Calculated properties

crystal	case	method	remark	result
NH3 adsorbed on Ru(10-15) already carrying 8.9 NH adsorbates per square nanometre	simulation cell of 1.35 nm² in the surface plane	rev-vdW-DF2	-	q_Bader(ads) 0.12 e; change in surface work function after adsorption -0.06 eV; harmonic ν_max of the adsorbate 3403 cm⁻¹
Ir(EtCp)(cod) adsorbed on Ir(100)	cod: 1,5-cyclooctadiene	optB88-vdW//rev-vdW-DF2	the same calculation in rev-vdW-DF2 missed its lab check on binding energies	harmonic free energy of adsorption at 10 Pa and 200 °C -0.45 eV; harmonic free energy of adsorption at 10 Pa and 300 °C -0.15 eV; harmonic free energy of adsorption at 10 Pa and 400 °C 0.13 eV